Simulation summary

orthorhombic Mg₂LaZnHg [Cmcm]
functional: HSE06
remark: doubtful: the cell and its end members may not have kept one structure
energy of mixing from Mg2LaZn2 and Mg2LaHg2 in the I4/mmm structure: -3.847 meV/atom